First-principles data

Crystal, Space group, Case, Theory, Remark, Result
the gas-phase dissociative electron attachment e⁻ + SbH2F → SbH2⁻ + F, -, -, r2SCAN-D4//ωB97X-D3(BJ), not checked against measurements, thermochemical threshold energy at 0 K 3.01 eV
the gas-phase ion-pair formation e⁻ + SiMe2I → SiMe2⁺ + I⁻ + e⁻, -, -, B2GP-PLYP-D3(BJ)//ωB97X-D3(BJ), not checked against measurements, thermochemical threshold energy at 0 K 7.14 eV
(2×1)-reconstructed Si(100) carrying one Cl on every dimer atom, -, "etch step (*Ge)2(*SiCl)SiCl → the surface without it + SiCl2(g) (SiCl2 leaving, with its neighbour's Cl; Ge in place of two of the site's Si neighbours), A = 1.18 nm² per surface cell", r2SCAN+rVV10, for the first to leave a perfect terrace, zero-point correction to the reaction energy (to the separated products) -0.12 eV
SOCl₂ adsorbed on clean cubic TaN(100) (distorted), -, "coverage 0.65 per nm², reacted: split into SO (on Ta) and 2 × Cl (on Ta), 2 S-Cl bonds opened", vdW-DF2, "distant slab atoms move, so it may depend on the cell's size; the thin slab distorts; the surface is metastable, as it has a lower form", shortest bond from adsorbate O to surface Ta 1.96 Å
gas-phase dissociation RuCpMe(CO) → RuMe(CO) + Cp, -, -, PBE0-D3(BJ)//ωB97X-D3(BJ), not checked against measurements, bond dissociation energy at 0 K 3.64 eV
P21/c monoclinic phase of Hf₀.₂₅Zr₀.₇₅O₂ with Ce dopants occupying 6.25% of cation sites, -, "stress-free, Zr₂₃Hf₇Ce₂O₆₄ SQS supercell, one configuration", DFT (PBEsol), -, shortest edge of the pseudocubic cell 5.150 Å; middle edge of the pseudocubic cell 5.221 Å; longest edge of the pseudocubic cell 5.315 Å
4H-SiC, P63mc, "B on Si's site next to a vacancy of Si, on the hexagonal site of Si and the hexagonal site of Si, net spin 2 μB at charge -1 and 3 μB at charge -2, in a metastable form at charge -1", HISS, may be a broken-symmetry spin state; the spin is unsure; the pair isn't bound at some charges; such values missed their lab check, vertical emission energy if radiative (electron capture at charge -1) 1.21 eV; vertical photoionization energy (electron release from charge -2) 1.76 eV; vertical emission energy if radiative (hole capture at charge -2) 1.92 eV; vertical photoionization energy (hole release from charge -1) 2.47 eV
a regular C-C bond near the interface of SiO2 on the polar faces of 4H-SiC (model 4), -, "1.1 Å into the 4H-SiC from interface 1, the Si face, (0001), of 4H-SiC against SiO2, total charge 0, reaction: C-C + H2 → C-H + H-C", HSE06 hybrid DFT, one path at one site in one model; not checked against measurements, energy of the initial state relative to the neutral site alone and H2 in the gas 0.23 eV; energy of the transition state relative to the neutral site alone and H2 in the gas 3.65 eV; energy of the final state relative to the neutral site alone and H2 in the gas -0.10 eV
"Pt (111), bare", -, "reaction Hf(NMe2)4 → C8H23HfN4* + H* (by C-H scission; Hf(NMe2)4 = tetrakis(dimethylamido)hafnium), slab cell with a surface area of 1.07 nm²", r2SCAN+rVV10, not checked against measurements; its electronic state is in doubt, reaction energy (from the separated reactants to the adsorbed products) -3.95 eV
gaseous Rh(CO)(NO), -, name: carbonyl(nitrosyl)rhodium, ωB97X-D3(BJ), -, Hirshfeld charge on the Rh atom 0.20 e; Hirshfeld charge on the carbonyl ligand -0.09 e; Hirshfeld charge on the nitrosyl ligand -0.11 e
CH₂CCHC(CH₂)OH* on Si-terminated PtSi(011) (setting with b < a < c), -, -, RPBE//rev-vdW-DF2, the same calculation in rev-vdW-DF2 missed its lab check on binding energies, harmonic free energy of adsorption at 10 Pa (200 °C) -0.52 eV; harmonic free energy of adsorption at 10 Pa (300 °C) -0.23 eV; harmonic free energy of adsorption at 10 Pa (400 °C) 0.06 eV
the gas-phase abstraction AlH(CH3)2 + NH2 → AlH(CH2)(CH3) + NH3, -, -, CCSD(T)//ωB97X-D3(BJ), -, reaction enthalpy at 298 K -38.9 kJ/mol
"InGaZnO₄ (amorphous, low density, 5.24 g/cm³)", -, "O atom (bonded to 1 In and 2 Ga; 2.57 Å from the defect) at an O vacancy holding two H (charge 0; as two H on metals; the missing O was bonded to 2 Ga and 1 Zn; nearest metals Ga at 1.7 Å, Ga at 1.9 Å, Zn at 3.4 Å, In at 3.9 Å and Ga at 4.1 Å)", HSE06 on r2SCAN geometries, such values missed their lab check; a learned potential made the glass, quadrupole coupling C_Q of ¹⁷O 6.33 MHz
gas-phase reaction Al(CH3)BrCl → AlBrCl + CH3, -, -, r2SCAN+rVV10//PBE0-D3(BJ), not checked against measurements, reaction enthalpy at 298 K 319.8 kJ/mol
Al substituting for Ru at the coincidence interface of RuAl(110) with Ti-terminated TiN(111), -, "Γ = 1/1.64 nm⁻² (antisite atoms), 13:21 surface-cell registry, azimuthal rotation 11.3°, TiN strained 1.7% and -1.2%", r2SCAN meta-GGA, "this method missed its lab check; an idealized interface, with no sites tried inside the TiN; the conductor would break within itself first", Rice-Wang change in the work of separation per antisite atom (negative if embrittling) (antisite atom on the TiN fracture surface) 0.73 eV; change in the work of separation per area (antisite atom on the TiN fracture surface) 0.07 J/m²
Si surface vacancy on Si/Ti-terminated C49-TiSi₂(001), -, ideal truncation of the bulk crystal, DFT (PBEsol), the same calculation in r2SCAN missed its lab check on pure metals' adatoms; this ideal face wouldn't be stable in equilibrium, "migration barrier (along [100]) 1.03 eV; activation energy of diffusion, formation plus migration (along [100], stoichiometric crystal at 300 °C) 2.01 eV; migration barrier counted from the lowest metastable state on its path (along [100]) 0.78 eV; migration barrier (across [100]) 2.31 eV; activation energy of diffusion, formation plus migration (across [100], stoichiometric crystal at 300 °C) 3.29 eV"